DFT results

[PBE+SOC] diamond-cubic Ge (Fd-3m): density of states within about 0.2 eV of the Fermi level = 0.016 states/eV per atom
[SevenNet-l3i5 (machine-learned potential)] LaZrNO2 (Pmma): lowest optical phonon at the zone centre (negative if imaginary) = -226.6 cm⁻¹
[MACE-MPA-0 (machine-learned potential)] RuNiCo (P3m1): shear modulus (Hill average) = 124.5 GPa, Young's modulus (Hill average) = 315.9 GPa, elastic constant C11 = 435.1 GPa, elastic constant C12 = 163.2 GPa, elastic constant C13 = 117.4 GPa, elastic constant C33 = 394.6 GPa
[TPSS] MoReTe4 (P-6m2) (remark: doubtful: it includes the strain energy of another functional's geometry): energy of formation = -0.01 eV per atom
[DFT (PBEsol)] Sc2InN3 (P-3m1) (remark: without LO-TO splitting): top optical phonon = 615 cm⁻¹
[MACE-MPA-0 (machine-learned potential)] PtPd2IrSi4 (Pm): energy of formation = -0.64 eV per atom
[PET-OMAD-S (machine-learned potential)] A15 Cr3Si, -3.6% biaxial strain in the (111) plane: energy relative to the unstrained cell = 48.16 meV/atom, mean in-plane stress, positive in tension = -20.72 GPa
[PET-MAD-S 1.6 (machine-learned potential)] Zr2Al3C4 (P6_3/mmc), +1.5% shear strain between [0001] and [11-20]: energy relative to the unstrained cell = 1.376 meV/atom, shear stress = 2.431 GPa
[rVV10] TiFeI6 (R3) (remark: doubtful): calculated band gap = 0.18 eV
[DFT (PBEsol)] AuBr, 2D slab, +6% uniaxial strain in its plane, at right angles to a shortest lattice vector: ionization potential = 5.32 eV
[DFT (PBEsol)] CdZn3S3Te (P3m1): lowest optical phonon at the zone centre (negative if imaginary) = 36.87 cm⁻¹
[DFT (PBEsol)] Y2Sc2AlN5 (Cm), -3.6% uniaxial strain along [100]: hole mass (harmonic mean over directions) = 0.480 m_e, energy relative to the unstrained cell = 17.12 meV/atom, uniaxial stress, positive in tension = -12.78 GPa
[DFT-LDA] YGaN2 (P3m1) (remark: without LO-TO splitting): top optical phonon = 651 cm⁻¹
[MACE-MPA-0 (machine-learned potential)] In2Al3SbAs4 (Cm): volume = 26.6 Å³ per atom
[SCAN] MoSiC2 (P3m1), +1.5% uniaxial strain along [0001]: density of states within about 0.2 eV of the Fermi level = 0.273 states/eV per atom, mean Fermi velocity = 3.824 10⁵ m/s
[r²SCAN+rVV10] Hf2ZrCN2 (Imm2) (remark: doubtful: it includes the strain energy of another functional's geometry): energy of formation = -1.83 eV per atom
[HSEsol] Nd2S2Te (P-3m1): largest spin moment on one atom = 2.855 μB
[HSE06 hybrid DFT] MnFeTi2O6 (R3), at 4.5 GPa: largest spin moment on one atom = 3.904 μB
[DFT (PBEsol)] Mn3Co5 (Im-3m): density = 8.629 g/cm³, mean distance to the nearest neighbour = 2.431 Å, lattice constant a = 5.613 Å, mean distance from the Co site to its 8 nearest neighbours = 2.431 Å
[SevenNet-0+D3(BJ) (machine-learned potential)] In2Ga2SSe3 (P3m1): lowest optical phonon at the zone centre (negative if imaginary) = 17.05 cm⁻¹
[DFT (PBE)] Na2VAlO4 (C2/m), spins alternating (001) planes: density = 3.821 g/cm³, mean distance to the nearest neighbour = 2.071 Å
[DFT (PBEsol)] V3CrO8 (Cmmm), +0.5% biaxial strain in the (001) plane: density of states within about 0.4 eV of the Fermi level = 0.462 states/eV per atom, spin polarisation near the Fermi level = 63.65 %, largest spin moment on one atom = 2.001 μB, energy relative to the unstrained cell = 0.578 meV/atom, mean in-plane stress, positive in tension = 2.007 GPa
[GW (G0W0@PBE)] 3R-AgInO2: calculated band gap = 1.30 eV [measured: band gap = 1.9 eV (α, delafossite)]
[DFT-LDA] TaNbO5 (Pmn2_1), -1.5% biaxial strain in the (001) plane: lattice constant a = 3.754 Å, lattice constant b = 3.810 Å, lattice constant c = 13.07 Å, density = 6.287 g/cm³, mean distance to the nearest neighbour = 1.895 Å, shortest distance from Nb to its first shell of neighbours = 1.852 Å